Calculated properties

## monoclinic Ca4O3F2 [C2/m]
PBEsol+D3 results
volume: 15 Å³ per atom

## orthorhombic Mo2CSi [Pmn21]
r2SCAN+SOC results
volume: 13 Å³ per atom